First-principles data

crystal	case	functional	remark	lowest principal component of the activation elastic dipole tensor, transition state minus the orientation average of the ground state (positive if the crystal expands) [eV]	second-largest eigenvalue of the migration dipole tensor P_sad − ⟨P_gs⟩, ground state averaged over its orientations, positive sign for dilation [eV]	highest principal value of the activation elastic dipole tensor (saddle point minus orientation-averaged ground state, positive for expansion) [eV]
α-quartz germanium dioxide	Cl interstitial migration, path: the lowest for long-range travel along one line, charge -1	DFT (r2SCAN)	a rival form or path lies close; not checked against measurements	-3.1	1.2	3.0